Computed values

r2SCAN predicts that a Ga atom (neighbours O at 1.87, 1.87 and 1.91 Å; H at 1.51 Å; nearest metal In at 2.96 Å; 1.51 Å from the defect) at an O vacancy holding one H (charge -1; as H on metal; the missing O was bonded to 2 In and 1 Ga; nearest metals Zn at 1.7 Å, In at 2.0 Å, In at 2.5 Å, Zn at 3.0 Å and Ga at 3.5 Å) in a-InGaZnO4 cooled at a rate of 270 × 10¹² K/s (remark: not checked against measurements; a learned potential made the glass; it may ionize in a larger cell; metals trap two of the electrons, and in HSE06 such forms are almost never as stable as charge +1; without the cell's charged background, about 0.2 eV higher per unit of positive charge; with the core hole its sign may differ) has an initial-state Ga 1s binding-energy shift (relative to its element's mean in the defect-free film) of 0.01 eV and an initial-state Ga 1s binding-energy shift (relative to the same atom without the defect) of -0.36 eV.